According to Hartree-Fock, HgCdZn₂Te₄ [#121] has a computed band gap of 7.00 eV.